Computed values

Crystal & Case & Method & Remark & Result \\
\hline
N_O in amorphous In-Ga-Zn-O (In:Ga:Zn = 3:1:1) & at an O site originally bonded to In at 2.09 Å, In at 2.12 Å, In at 2.15 Å & HISS & a learned potential made the glass; not checked against measurements, and a related check on crystals missed; a single hole may be bound too weakly; one site in one model & E$_{CBM}$ - E(+/0) 1.31 eV; E$_{CBM}$ - E(0/-) 0.18 eV; E(+/0) - E$_{VBM}$ 1.92 eV; E(0/-) - E$_{VBM}$ 3.05 eV \\
O interstitial in amorphous Ga-Zn-O (Ga:Zn = 5:1) & at a site where it rests at charge 0 as a peroxide ion, with O bonded to Ga at 1.82 Å, and O bonded to Zn at 1.92 Å, Ga at 1.92 Å & HISS & a learned potential made the glass; not checked against measurements, and a related check on crystals missed; one site in one model & E$_{CBM}$ - E(0/2-) 2.09 eV; E(0/2-) - E$_{VBM}$ 2.35 eV \\
N_O in low-density a-InGaZnO$_{4}$ (5.53 g/cm³) & at an O site originally bonded to Zn at 1.98 Å, In at 2.15 Å, In at 2.40 Å, In at 2.40 Å & r2SCAN & a learned potential made the glass; not checked against measurements, and a related check on crystals missed; the RPA puts such levels lower in energy; one site in one model & E$_{CBM}$ - E(+/-) 0.27 eV \\
interstitial O in a non-crystalline In-Ga-Zn mixed oxide (In:Ga:Zn = 10:1:1 by moles of metal) & at a site where it rests at charge 0 as a peroxide ion, with O bonded to In at 2.28 Å, In at 2.28 Å, and O bonded to Ga at 1.92 Å, In at 2.23 Å, In at 2.60 Å & HISS & a learned potential made the glass; not checked against measurements, and a related check on crystals missed; a single hole may be bound too weakly; one site in one model; includes a lasting rearrangement of the glass & E$_{CBM}$ - E(0/-) 0.86 eV; E$_{CBM}$ - E(-/2-) 1.27 eV; E(0/-) - E$_{VBM}$ 2.08 eV; E(-/2-) - E$_{VBM}$ 1.68 eV \\
interstitial H in a non-crystalline In-Ga-Zn mixed oxide (In:Ga:Zn = 5:1:3 by moles of metal) & 168-atom sample no. 2 & DD-PBE0 & a learned potential made the glass; not checked against measurements & depth of the (+1/-1) level below the conduction band edge with each charge state at its most stable site and only the hydride counted at -1 -0.69 eV; trap depth below E$_{C}$ of the (+1/-1) level, with the energetically preferred site taken for each charge -0.51 eV \\
interstitial H in amorphous In-Ga-Zn oxide (In:Ga:Zn = 2:1:3) & mean over samples & DD-PBE0 & a learned potential made the glass; not checked against measurements & depth of the (+1/-1) level below the conduction band edge with each charge state at its most stable site and only the hydride counted at -1 -0.66 eV \\
H interstitial in amorphous In-Ga-O (In:Ga = 2:1) & 180-atom sample no. 6 & r2SCAN & a learned potential made the glass; not checked against measurements; the RPA puts such levels lower in energy & depth of the (+1/-1) level below the conduction band edge with each charge state at its most stable site and only the hydride counted at -1 -1.16 eV; trap depth below E$_{C}$ of the (+1/-1) level, with the energetically preferred site taken for each charge -0.74 eV \\
single N atom adsorbed on a suspended h-BN monolayer & - & r2SCAN+rVV10 & the conduction band edge is a weakly bound state; such values missed their lab check & E$_{CBM}$ - E(+/0) 5.39 eV; E$_{CBM}$ - E(0/-) 3.21 eV \\
V_O defect in amorphous Ga-Zn oxide, Ga/Zn = 2/1 & mean over 17 sites with 2 Ga + 1 Zn around the O site & HSE06 & a learned potential made the glass; not checked against measurements; the RPA puts such levels lower in energy & depth of the +2/0 charge-transition level below the conduction-band minimum, same site for both charge states 0.56 eV \\
O interstitial in amorphous In-Ga-O (In:Ga = 3:1) & at a site where it rests at charge 0 as a peroxide ion, with O bonded to Ga at 2.07 Å, In at 2.25 Å, In at 2.61 Å, and O bonded to In at 2.05 Å, In at 2.19 Å & HSE06 (relaxed in HSE06) & a learned potential made the glass; not checked against measurements, and a related check on crystals missed; the RPA puts such levels lower in energy; one site in one model & E$_{CBM}$ - E(0/2-) 0.52 eV \\
N_O in amorphous In-Ga-Zn-O (In:Ga:Zn = 1:1:2) & at an O site originally bonded to Zn at 1.93 Å, Zn at 2.01 Å, In at 2.08 Å, Zn at 2.11 Å & HSE06 (relaxed in HSE06) & a learned potential made the glass; not checked against measurements, and a related check on crystals missed; one site in one model & E$_{CBM}$ - E(+/0) 0.77 eV; E$_{CBM}$ - E(0/-) 0.64 eV; E(+/-) - E$_{VBM}$ 1.85 eV; E(+/0) - E$_{VBM}$ 1.78 eV; E(0/-) - E$_{VBM}$ 1.92 eV \\
self-trapped holes (a peroxide at charge +2) in amorphous In-Zn oxide (In:Zn = 1:3) & on atoms within a few Å of an O site at the top of the valence band, originally bonded to Zn at 1.96 Å, Zn at 2.03 Å, In at 2.17 Å, In at 2.18 Å & r2SCAN & a learned potential made the glass; not checked against measurements, and a related check on crystals missed; a single hole may be bound too weakly; one site in one model; a lower form of another sort isn't counted & E$_{CBM}$ - E(2+/+) 0.83 eV; E(2+/+) - E$_{VBM}$ 0.11 eV \\